First-principles data

crystal & symmetry & system & theory & electron conductivity mass m*_c from the HSE06 band structure [m0] \\
\hline
O6SnSr4 & R-3c, No. 167 & - & a thermal average over PBEsol's bands (fitted to HSE06's) & 0.369 \\
CdZn3Te4 & P-43m & carriers: electrons & a thermal average over PBEsol's bands (fitted to HSE06's, with spin-orbit coupling) & 0.122 \\
Cd3BeTe4 & I-42m & carriers: electrons & a thermal average over PBEsol's bands (fitted to HSE06's, with spin-orbit coupling) & 0.134 \\
1T-GeS2 & P-3m1, No. 164 & carriers: electrons & a thermal average over PBEsol's bands (fitted to HSE06's) & 0.360 \\
Ag2BaO2 & I4_1/amd, No. 141 & carriers: electrons & a thermal average over PBEsol's bands (fitted to HSE06's) & 0.828 \\
BiMgO6Sb & P4_2nm, No. 102 & carriers: electrons & a thermal average over PBEsol's bands (fitted to HSE06's) & 0.284 \\
Se2TlY & R-3m, No. 166 & carriers: electrons & a thermal average over PBEsol's bands (fitted to HSE06's, with spin-orbit coupling) & 1.122 \\
AsGaS2Zn2 & Cmc2_1, No. 36 & carriers: electrons & a thermal average over PBEsol's bands (fitted to HSE06's) & 0.163 \\
AlCdInTe4 & I-4, No. 82 & - & a thermal average over PBEsol's bands (fitted to HSE06's, with spin-orbit coupling) & 0.419 \\
AlCLi & Pnma, No. 62 & carriers: electrons & a thermal average over PBEsol's bands (fitted to HSE06's) & 0.320 \\
rock-salt BaO & Fm-3m, No. 225 & carriers: electrons & a thermal average over PBEsol's bands (fitted to HSE06's) & 0.510 \\
F6InTl & Pmn2_1, No. 31 & carriers: electrons & a thermal average over PBEsol's bands (fitted to HSE06's) & 0.399 \\
CaGa2O4 & P2_1/m, No. 11 & carriers: electrons & a thermal average over PBEsol's bands (fitted to HSE06's) & 0.371 \\
3R-MoS2 & R3m & carriers: electrons & a thermal average over PBEsol's bands (fitted to HSE06's, with spin-orbit coupling) & 0.639 \\
Al2C2Sr & P-3m1, No. 164 & carriers: electrons & a thermal average over PBEsol's bands (fitted to HSE06's) & 0.367 \\
MgN2Sn & R-3m, No. 166 & carriers: electrons & a thermal average over PBEsol's bands (fitted to HSE06's) & 0.206 \\